Calculated properties

When the step Mo(OH)Cl4* + H* → MoCl4* + H2O* on Mo3Si(110) with Si termination is calculated with harmonic transition-state theory on RPBE//rev-vdW-DF2 (remark: only an estimate, as no saddle converged; further bonds break past the saddle), the log10 of the forward rate constant in s⁻¹ at 200 °C, per site at unit coverages is -0.6, the log10 of the forward rate constant in s⁻¹ at 300 °C, per site at unit coverages is 2.0, the log10 of the forward rate constant in s⁻¹ at 400 °C, per site at unit coverages is 3.7 and the log10 of the reverse rate coefficient in s⁻¹ per surface site at 300 °C, for unit coverages of the reacting species is 2.6. We ran scalar-relativistic ωB97M-V on a two-atom system of uncharged Tc and Te in free space (lowest-lying state found, unrestricted orbitals) (remark: unlike r2SCAN's) and found that its 2M_S at R = 1.8 Å is 3. We ran PBEsol (partly with r2SCAN force constants) + T-matrix and Boltzmann transport on interstitial C in BN (F-43m) (charge +1, 1 unpaired electron, no free-carrier scattering, 1e20 defects/cm³) (remark: the same calculation in r2SCAN missed its lab check on dopants that give free carriers; the defect's scattering is probably a little low; leaves out scattering by the defect's spin or reorientation; from a small supercell, whose images affect the defect strongly) and found that its mean phonon-defect scattering rate at 3 THz (force-constant perturbation only) is 0.40 ns⁻¹, its mean phonon-defect scattering rate at 4 THz (force-constant perturbation only) is 1.4 ns⁻¹, its mean phonon-defect scattering rate at 6 THz (force-constant perturbation only) is 10 ns⁻¹, its mean phonon-defect scattering rate at 8 THz (force-constant perturbation only) is 58 ns⁻¹, its mean phonon-defect scattering rate at 12 THz (force-constant perturbation only) is 180 ns⁻¹ and its mean phonon-defect scattering rate at 16 THz (force-constant perturbation only) is 110 ns⁻¹. When the gas-phase dissociative ionization e⁻ + SiOFBr → SiOBr⁺ + F + 2 e⁻ is calculated with r2SCAN-D4//ωB97X-D3(BJ) (remark: not checked against measurements), the Eth (thermochemical, 0 K) is 15.10 eV. We ran r²SCAN on the Al_Si–H_i center in silicon (charge 0, Cs symmetry, local vibrational mode: the 2nd highest of 2) (remark: less sure, as it changed much in a smaller cell) and found that its mode kinetic energy fraction on the defect H is 0.82, its kinetic energy distribution (KED) fraction for one silicon atom 1.51 Å from the defect's hydrogen is 0.10, its mode kinetic energy fraction on the defect Al is 0.07 and its tilt of the defect H atom's oscillation direction away from ⟨111⟩ is 25 deg. When N on O's site in cubic Y2O3 (Ia-3) (charge +3, spin 1, about C1 symmetry, nucleus: Y with 5 O at 2.12 to 2.28 Å and 1 N at 2.68 Å, 2.68 Å from the atom with the most spin) is calculated with DD-PBE0 on HSE06 geometries (remark: this charge is never the stable one; the isotropic part lacks core polarization), the A_iso(⁸⁹Y) is -1.91 MHz and the ⁸⁹Y dipolar hyperfine coupling constant T (A∥ = A_iso + 2T) is -1.09 MHz. We ran optB88-vdW//r2SCAN+rVV10 on the reaction O-H* + HfCp(NMe2)3 → O-Hf(C5H5)(NMe2)2* + HNMe2 (HfCp(NMe2)3 = (cyclopentadienyl)tris(dimethylamido)hafnium) at a full inhibitor layer of benzenethiol (bound by PhSH + OH* → C6H5S* + H2O; 4.2 per nm²) on a-HfO2 (6.7 OH/nm²) (1.19 nm² periodic slab model) (remark: not checked against measurements; a surface atom is drawn up, over an unknown barrier; one patch of a glass that a learned potential made; the separated products may be too high) and found that its ΔEr for non-interacting reactants going to non-interacting products is 0.38 eV. We ran r²SCAN on an O atom (bonded to 2 In and 1 Ga; 2.67 Å from the defect) at interstitial H (charge +1; as a hydroxyl; nearest metals In at 2.7 Å, In at 2.8 Å, In at 2.8 Å, In at 3.0 Å and In at 3.0 Å) in amorphous oxide of In and Ga in the atomic ratio 3:1 (remark: such values missed their lab check; a learned potential made the glass; includes a lasting rearrangement of the glass) and found that its C_Q (e²qQ/h) of ¹⁷O is 4.81 MHz and its η (EFG) is 0.56. We ran ωB97M-V/SMD//B3LYP-D4 on Ge–H bond cleavage in the germanium cluster model GeH(GeH3)2-H by HF2⁻ in aqueous solution (no further explicit waters, etchant at 1 mol/L, direct path with no adduct) (remark: this method missed its lab check; with so few waters the separated reactants lie too high, so the etchant seems too reactive; ωB97M-V's barriers for Ge and SiGe are far above those from measured etch rates) and found that its Gibbs free energy barrier at 25 °C (largest rise from the reactants or any preceding minimum) is 125.3 kJ mol⁻¹, its log10 of the pseudo-first-order Eyring rate constant per bond in s⁻¹ at 25 °C and 1 mol/L etchant is -9.2 and its per-bond log_10(k_TST/L mol⁻¹ s⁻¹) at 25 °C in the dilute limit is -9.2. We ran harmonic transition-state theory on r2SCAN+rVV10//rev-vdW-DF2 on the reaction CH2C(O)CHCC(CC)CC* → CH2C(O)CHCC(C)CC* + C* on Ru(10-11) (remark: the same calculation in rev-vdW-DF2 missed its lab check on barriers) and found that its lg(k_fwd/s⁻¹) at 200 °C is 2.2, its lg(k_fwd/s⁻¹) at 300 °C is 4.1, its lg(k_fwd/s⁻¹) at 400 °C is 5.4 and its log10 of the reverse rate coefficient in s⁻¹ per surface site at 300 °C, for unit coverages of the reacting species is -3.3. We ran r2SCAN+rVV10 on the reaction SiH4(g) → SiH3* + H* (dissociative adsorption) at the two atoms of one dimer (bare Ge and bare Ge) on clean 2×1 surface of pseudomorphic Si0.75Ge0.25(001) with the Si in-plane lattice parameter (in-plane strain −1.0%) (2.36 nm² simulation cell) (remark: not checked against measurements; one random arrangement of the alloy) and found that its adsorption energy prior to reaction, negative for binding is -0.39 eV and its reaction energy from separated reactants to product is -1.59 eV. When the reaction of the HF2⁻ anion with Si(CH3)(NH2)2–NHSiH3 (model compound for SiCN) that cleaves the Si–N linkage in water (extra explicit waters: 3, etchant: 1 M, mechanism: associative) is calculated with ωB97M-V/C-PCM//B3LYP-D4 (remark: this method missed its lab check; the change with temperature is unreliable; probably overstates the barrier, as another protonated group would leave first; ωB97M-V's Si-N barriers are far below those from measured etch rates), the log10 of the pseudo-first-order Eyring rate constant per bond in s⁻¹ at 80 °C and 1 mol/L etchant is 1.8. We ran rev-vdW-DF2 on the reaction Al(MeCp)* → Al* + (MeCp)* on Al/Sc-terminated Al3Sc(111) (remark: this method puts whole depositions too far uphill) and found that its energy of reaction with all species adsorbed separately is -0.48 eV. When the reaction MoH2Cp2(g) + 2 SiH3N(CH3)2(g) → MoSi2(s) + 2 CH3NCH2(g) + 5 C2H2(g) + 5 H2(g) is calculated with CCSD(T) with measured sublimation enthalpies and rev-vdW-DF2's formation energy of the solid, the 298 K reaction enthalpy is 9.80 eV. When pyridine adsorbed on a free monolayer of MoS2, with one top S in 16 missing (molecular adsorption, coverage 0.72 nm⁻²) is calculated with HSE06-D3//r2SCAN+rVV10 (remark: not checked against measurements), the adsorption energy E_ads (negative = exothermic) is -0.64 eV. We ran r2SCAN on r2SCAN+rVV10 geometries on reacted SiH3 (split into Si (on Ir and O), OH (with O from the slab, with no bond to the surface) and 2 × H (on Ir)) on p(2×2)-O/Ir(111) (0.25 ML, fcc hollow) (surface concentration Γ = 0.98 nm⁻²) (remark: other products may be lower) and found that its Φ_(surface+adsorbate) is 5.03 eV. We ran HSE06 (partly with r2SCAN force constants) + T-matrix and Boltzmann transport on a Na_C center in cubic diamond (carbon) (+1 charge state with 2 unpaired e⁻, excluding scattering by free carriers) (remark: the same calculation in r2SCAN missed its lab check on dopants that give free carriers; leaves out scattering by the defect's spin or reorientation; rough, as it's largely extrapolated to long waves; rough, as its spin state depends on the k-points) and found that its 300 K lattice thermal conductivity at a defect density of 1E21 cm-3 is 177 W/(m·K). We ran transition-state theory on ωB97M-V//r2SCAN+rVV10 on the reaction [C4H9O3P]H* + HfCp2Me2 → [C4H9O3P]Hf(C5H5)2Me* + CH4 (HfCp2Me2 = bis(cyclopentadienyl)dimethylhafnium) at a full inhibitor layer of butylphosphonic acid (bound by BuPO3H2 + OH* → PC4H10O3* + H2O; 3.4 per nm²) on amorphous SiO2 with 4.1 OH per nm² (1.45 nm² cell, gas at 10 Pa) (remark: not checked against measurements; one patch of a glass that a learned potential made; the slab has a lower form; with estimated vibrations) and found that its Arrhenius activation energy of the reaction from the adsorbed state at 250 °C is 0.62 eV, its decadic logarithm of the rate coefficient in s⁻¹ for reaction out of the adsorbed state at 250 °C is 6.3, its log10 of the reverse rate constant in s⁻¹ at 250 °C is -7.0 and its log10 of the reaction probability per surface collision at 250 °C is -4.1. When the gas-phase dissociation BMe2(AsH3) → BMe2 + AsH3 is calculated with ωB97M-V//ωB97X-D3(BJ) (remark: not checked against measurements; the neutral has a lower form), the bond dissociation energy (BDE) at 0 K is 0.43 eV. We ran HSE06 on r2SCAN+rVV10 geometries on HfO2 in the tetragonal P42/nmc structure with Al replacing 6.25% of the cations, charge-balanced by vacancies on 1.56% of the O sites (coherent with the (001) plane of the polar phase at -2% biaxial strain, in its own most stable orientation, one SQS supercell (Hf30Al2O63)) (remark: not checked against measurements; the tetragonal cell is distorted, and is tetragonal only on average) and found that its calculated band-gap energy (counting any defect levels) is 5.8 eV. When an Au_Ga center in gallium(III) nitride (spin-polarized, total moment 1 μB at charge state -1 and 0 μB at charge state -2) is calculated with DD-r2SCAN (remark: such values missed their lab check), the energy released on relaxing charge state -1 from the equilibrium geometry of charge state -2 to its own is 0.49 eV, the Huang–Rhys S of the final charge state -1 after a vertical transition at the geometry of charge state -2 is 19, the energy of the effective phonon mode at charge -1, 1D configuration coordinate for the -1/-2 transition is 20 meV, the energy released on relaxing charge state -2 from the equilibrium geometry of charge state -1 to its own is 0.52 eV, the Huang–Rhys S of the final charge state -2 after a vertical transition at the geometry of charge state -1 is 21 and the energy of the effective phonon mode at charge -2, 1D configuration coordinate for the -1/-2 transition is 19 meV. We ran PW6B95-D3(BJ)//ωB97X-D3(BJ) on gaseous MoH2CpI and found that its ET − ES is 37.9 kJ mol⁻¹. When the ring → chain transition of a C6 cluster adsorbed on the (211) face of Rh (chain-C6: a chain of bare carbon atoms, ring-C6: a ring of bare carbon atoms) is calculated with RPBE//rev-vdW-DF2 (remark: not checked against measurements), the energy of reaction with all species adsorbed separately is -1.24 eV. When the cell's unreacted N-H bonds (10, held in place) around the step N-H* + Hf(NMe2)4 → N-Hf(NMe2)3* + HNMe2 on AlN(10-10), with one NH2 on each top Al and one H on each top N (0.9 nm² cell) is calculated with PBEsol Born charges (remark: not checked against measurements; the product may have lower forms; rough, from few k-points), the total infrared stretching intensity after the reaction step, polarised perpendicular to the surface is 137 km/mol.